[HSE06+D3] SnBr4 (C2/c), at 8 GPa: theoretical smallest direct gap = 3.175 eV, hole mass (harmonic mean over directions) = 0.589 m_e
[LDA] tetragonal ScMnPb (P4/nmm, tetragonal): density of states within about 0.2 eV of the Fermi level = 0.711 states/eV per atom, spin polarisation near the Fermi level = -30.04 %, shear modulus (Hill average) = 35.33 GPa, Young's modulus (Hill average) = 94.46 GPa, elastic constant C11 = 134.0 GPa, elastic constant C12 = 89.91 GPa